First-principles data

Within r2SCAN+rVV10//rev-vdW-DF2, ScBr* → Sc* + Br* on the Al,Sc-terminated (111) face of Al3Sc (remark: this method puts whole depositions too far uphill) is found to have a ΔrE for separately adsorbed species of 1.03 eV.